Calculated properties

At the harmonic transition-state theory on RPBE//rev-vdW-DF2 level, the reaction Ti(N(CH3)2)CpN* + H* → TiCpN* + HN(CH3)2* on N/Ti-terminated TiN(100) (remark: the saddle is only one stage's, and another may be higher; DFT didn't follow the whole path) shows a common logarithm of the rate constant of the forward reaction in s⁻¹ per site, at 200 °C and unit coverages of 4.6, a common logarithm of the rate constant of the forward reaction in s⁻¹ per site, at 300 °C and unit coverages of 6.5 and a common logarithm of the rate constant of the forward reaction in s⁻¹ per site, at 400 °C and unit coverages of 7.7. According to r²SCAN, a Zn atom (bonded to 5 O; 2.70 Å from the defect) at interstitial H (charge +1; as a hydroxyl; nearest metals Ga at 2.4 Å, Zn at 2.5 Å, Zn at 2.7 Å, Zn at 2.8 Å and Ga at 2.9 Å) in amorphous InGaZnO₄ (a-InGaZnO₄) (remark: such values missed their lab check; a learned potential made the glass; includes a lasting rearrangement of the glass) has an electric quadrupole interaction constant C_Q(⁶⁷Zn) of -17.7 MHz and an EFG asymmetry parameter η of 0.64. According to RPBE, the Ti-terminated rock-salt TiN(111) / L12 Al3Sc(111) junction (listed from the bottom up, matched at 4:1 surface cells, strained by up to 1.8%, close-packed rows parallel) (remark: the same calculation in r2SCAN missed its lab check; an idealized interface) has a Wad (Al₃Sc on TiN) of 3.41 J/m^2. At the r2SCAN+rVV10 level, the reaction Ru(tmm)(CO)3 → Ru(tmm)(CO)2* + CO* (Ru(tmm)(CO)3 = tricarbonyl(trimethylenemethane)ruthenium) at a full inhibitor layer of pyridine (bound by pyridine → C5H4N* + ½ H2; 4.6 per nm²) on clean (110) surface of molybdenum (1.54 nm² cell) (remark: not checked against measurements; from a constrained structure, not a true saddle) shows an ETS relative to the separated reactants of 2.70 eV, an activation energy from the adsorbed state of 3.20 eV and an increase in TS energy caused by the inhibitor, relative to the uninhibited surface, each at its best site of 8.05 eV. According to r2SCAN+rVV10//rev-vdW-DF2, CoH(PF₃)(ads) on CoSi₂(111) with Si termination (remark: the same calculation in rev-vdW-DF2 missed its lab check) has an energy of formation from Co(s), HF(g), PH₃(g) and H₂(g) of -3.82 eV. According to r2SCAN+rVV10//rev-vdW-DF2, Ru(cyclo[C(CHCH₃)CHCHCHCHCH]) adsorbed on Ru(0001) (remark: the same calculation in rev-vdW-DF2 missed its lab check) has a formation energy with Ru(s), CH₄(g) and H₂(g) as reference states of 7.37 eV. At the RPBE on r2SCAN geometries level, an Be atom dissolved interstitially in amorphous TaN (relaxed from the largest voids, mean over sites) (remark: the same calculation in r2SCAN missed its lab check; a learned potential made the glass; single hops understate the barrier to diffusion) shows an energy barrier of the most facile single hop of 1.23 eV and a saddle-point energy of the lowest-barrier hop relative to bulk Be of 0.98 eV. At the PBEsol on r2SCAN+rVV10 geometries level, Be-doped rock-salt MgO (5 Be replacing Mg in 16 formula units) (one quasi-random cell, stress-free, space group P1, pseudocubic axes a ≤ b ≤ c) (remark: this method missed its lab check) shows an ε∞,aa of 3.15, an ε∞ along b of 3.15 and a high-frequency dielectric constant along c of 3.16. At the transition-state theory on PBE0-D3(BJ) level, the gas-phase reaction VMe4 + NH3 → VMe3(NH2) + CH4 (remark: not checked against measurements; the barrier from the reactants' complex may be much higher) shows a log10 k_eff (s⁻¹) per molecule at 100 Pa co-reactant pressure and 200 °C of -4.7, a log10 k_eff (s⁻¹) per molecule at 100 Pa co-reactant pressure and 300 °C of -3.5 and a log10 k_eff (s⁻¹) per molecule at 100 Pa co-reactant pressure and 400 °C of -2.6. At the r2SCAN-D4//ωB97X-D3(BJ) level, the Fe⁻ + S channel of DEA to gaseous FeS (remark: not checked against measurements) shows a thermochemical onset at 0 K of 3.44 eV. According to RPBE//rev-vdW-DF2, the reaction C2H5* → C2H4* + H* on Si-terminated ZrSi2(021) (axes c < a < b) has an intrinsic activation energy of the surface step, from the adsorbed reactant of 1.75 eV. According to ωB97M-V//ωB97X-D3(BJ), the gas-phase dissociative electron attachment e⁻ + Ru(CNMe) → Ru⁻ + CNMe (CNMe: methyl isocyanide) (remark: not checked against measurements; an atom's spin-orbit lowering may be too small) has a thermochemical onset at 0 K of 0.79 eV. At the PBEsol ΔSCF on r2SCAN+rVV10 geometries level, an F atom (bonded to C; F-C 1.36 Å; one of 4 alike) of intact adsorbed hexafluorobutadiene on surface-hydroxylated m-HfO₂(1̄11) (2.3 OH_t and 2.3 OH_br per nm²) (coverage 0.76 per nm²) (remark: its lab check passed, but had no case like this; a bond of the surface opens) shows a F 1s binding energy (referenced to the vacuum level of the adsorbate-free surface, calibrated to one measured line) of 691.64 eV. At the HSE06 on r2SCAN geometries level, an O atom (bonded to 1 In, 1 Ga and 1 Zn; 3.65 Å from the defect) at interstitial H (charge -1; as a hydroxyl; nearest metals Zn at 2.3 Å, Ga at 2.4 Å, Zn at 2.7 Å, In at 2.8 Å and Ga at 2.8 Å) in amorphous In-Ga-Zn oxide (In:Ga:Zn = 3:1:2) (remark: such values missed their lab check; a learned potential made the glass; it may ionize in a larger cell; metals trap two of the electrons, and in HSE06 such forms are almost never as stable as charge +1; includes a lasting rearrangement of the glass; the sign means little, as η is near 1) shows a ¹⁷O quadrupole coupling constant (C_Q) of -3.63 MHz. According to a collision-limit estimate on CCSD(T)//PBE0-D3(BJ), the gas-phase reaction SiH3Me → SiH2Me + H (remark: not checked against measurements) has a log10 of an upper bound on the high-pressure rate constant in s⁻¹ at 200 °C of -25.5, a log10 of an upper bound on the high-pressure rate constant in s⁻¹ at 300 °C of -18.0 and a log10 of an upper bound on the high-pressure rate constant in s⁻¹ at 400 °C of -12.7. According to GGA-PBEsol, randomly distributed substitutional P on Rh sites in Rh [Fm3̄m, No. 225] (5.8 per 100 lattice sites) has a DOS at EF of 1.2 states/(eV atom). At the r2SCAN-D4//PBE0-D3(BJ) level, the gas-phase reaction WF6 + SiH4 → WHF5 + SiH3F (remark: not checked against measurements) shows a reaction enthalpy at 298 K of 57.3 kJ mol⁻¹. At the rev-vdW-DF2 level, the reaction CH4* → CH3* + H* on Al-terminated θ-CuAl2(001) precovered with 8.2 CH3 per nm² (1.46 nm² cell) (remark: not checked against measurements; the surface itself rearranges; the layer rearranges into a higher form than its reference, and a lower one may exist) shows a ΔEr (each adsorbed species calculated separately) of 1.13 eV. According to ωB97M-V//ωB97X-D3(BJ), the gas-phase dissociative ionization e⁻ + Mo(NtBu)Me → MoMe⁺ + NtBu + 2 e⁻ (remark: not checked against measurements) has a thermochemical onset at 0 K of 11.27 eV. At the ωB97M-V//ωB97X-D3(BJ) level, the gas-phase dissociative ionization e⁻ + SiF4(NMe3) → SiF3(NMe3)⁺ + F + 2 e⁻ (remark: not checked against measurements) shows a thermochemical onset at 0 K of 11.61 eV. At the r2SCAN+rVV10 level, the reaction Si-O + H2O → Si-OH + H-O of one molecule with one Si-O bond in phosphosilicate glass with one P to eight Si (modelled as Si32P4O74) (at one 1.62 Å bond picked as typical, with the attacked Si bonded to 4 O, and the leaving O to 2 Si at an angle of 137° to the bond, in the product) (remark: the glass is a bond-switching model) shows a net charge on the attacked Si by Bader partitioning of 3.25 e, a Bader charge of the leaving oxygen of -1.50 e, an AIM charge on the oxygen atom from the reactant molecule of -1.50 e and a net Bader charge on the transferring H of 0.69 e. At the CCSD(T)//PBE0-D3(BJ) level, the gas-phase reaction InMe(NH2)2 → InMe(NH2) + NH2 (remark: not checked against measurements) shows a bond dissociation enthalpy at 298 K of 309.9 kJ mol⁻¹. At the ωB97X-D3(BJ) level, the reactant complex of the gas-phase ligand exchange MoBr4 + AlH(CH3)2 → MoHBr3 + Al(CH3)2Br (triplet) shows a net spin population (α − β) on the first reactant moiety of 1.93. According to r2SCAN-D4//ωB97X-D3(BJ), the gas-phase reaction Ti(N(CH3)2)4 + cyclo[NHSiH2NHSiH2] → Ti(cyclo[NSiH2NHSiH2])(N(CH3)2)3 + HN(CH3)2 (second reactant: a molecular model of a silazane ring of two Si; surface modeled: silicon nitride) (remark: not checked against measurements; a structure keeps a stray imaginary mode) has a Δ‡H at 298 K (singlet PES, referenced to separated reactants) of 22.6 kJ mol⁻¹. At the PBE0-D3(BJ) level, the gas-phase reaction HfPhCl3 → HfCl3 + Ph shows a Hf-C bond length to the leaving ligand in the reactant of 2.160 angstrom, a total Mayer-Wiberg bond order to the leaving ligand of 0.88, a relaxed stretching force constant of the bond being broken of 229 N/m, a Σq_Bader over the atoms of the leaving ligand, reactant state of -0.49 e and a non-ZPE-corrected dissociation energy to fragments in their unrelaxed geometries of 395 kJ mol⁻¹. At the r2SCAN + Landauer transport level, the (415̄3) twinning boundary in the WC-type phase of MoP (remark: this method missed its lab check on pure metals' clean boundaries) shows a Sharvin-corrected specific resistance of 2.37 fΩ m², an electron reflection coefficient R (mean) of 60.8 % and a Landauer conductance per unit area of 0.2560 ×10¹⁵ S/m². At the ωB97M-V//ωB97X-D3(BJ) level, the gas-phase dissociative ionization e⁻ + SnCl2(thf) → SnCl(thf)⁺ + Cl + 2 e⁻ (thf: tetrahydrofuran) (remark: not checked against measurements) shows a thermochemical onset at 0 K of 10.03 eV. At the r²SCAN level, N on O's site next to a vacancy of O in HfZrO4 [Pc] (polar orthorhombic phase, Hf and Zr in alternate (001) planes, charge +3, on the O site with 2 Hf at 2.04 to 2.14 Å and 1 Zr at 2.17 Å and the O site with 2 Zr at 2.03 to 2.16 Å and 1 Hf at 2.13 Å) (remark: such values missed their lab check) shows an initial-state O 1s core-level binding energy shift relative to the pristine crystal for an atom 1.9 Å from the defect center of 2.68 eV, an initial-state O 1s core-level binding energy shift relative to the pristine crystal for an atom 2.3 Å from the defect center of 0.72 eV, an initial-state O 1s core-level binding energy shift relative to the pristine crystal for an atom 3.0 Å from the defect center of 0.38 eV, an initial-state O 1s core-level binding energy shift relative to the pristine crystal for an atom 3.1 Å from the defect center of 0.99 eV, an initial-state O 1s core-level binding energy shift relative to the pristine crystal for an atom 3.2 Å from the defect center of 0.75 eV and an initial-state O 1s core-level binding-energy shift relative to the perfect crystal (single atom 3.3 Å from the defect center, lower value of the 2 inequivalent sites at that distance) of 0.47 eV. At the HSE06-D3(BJ)//r2SCAN+rVV10 level, the reaction O-H* + MoO2Cl2 → O-MoO2Cl* + HCl at a full inhibitor layer of aniline (bound by aniline + OH* → C6H6N* + H2O; 3.9 per nm²), less one molecule per cell, on amorphous Ta₂O₅ with 4.7 OH/nm² (1.27 nm² cell) (remark: not checked against measurements; one patch of a glass that a learned potential made; the slab has a lower form) shows an ETS relative to the separated reactants of -0.07 eV, an activation energy from the adsorbed state of 0.69 eV, an increase in TS energy caused by the inhibitor, relative to the uninhibited surface, each at its best site of 1.31 eV, a reaction energy to the adsorbed products, relative to the separated reactants of -0.70 eV and a ΔE_rxn (separated reactants → separated products) of -0.40 eV. At the r2SCAN with semicore states level, an O atom (bonded to 3 Ga at 1.85 to 1.95 Å) in amorphous Ga-Zn oxide (Ga:Zn = 2:1) (defect-free, quenched sample 1) (remark: such values missed their lab check; a learned potential made the glass) shows a ¹⁷O quadrupole coupling constant (C_Q) of 6.46 MHz. According to ωB97M-V//ωB97X-D3(BJ), the gas-phase dissociation HfCl(OEt) → Hf(OEt) + Cl (remark: not checked against measurements; the spin-orbit correction may lower a closed shell slightly too much) has a D_0 of 5.25 eV. According to RPBE, the Ni vacancy on Si-terminated fluorite NiSi2(311) (ideal cut, lowest-energy termination) (remark: the same calculation in r2SCAN missed its lab check on pure metals' adatoms; its lowest form is Si vacancy plus Si on Ni's site; a lower path may exist; a lower form of the defect may exist; may depend on the cell's size; this ideal face wouldn't be stable in equilibrium) has a migration barrier parallel to [01̄1] of 1.54 eV and an E_saddle (along [01̄1], relative to the unreconstructed defect) of 1.01 eV.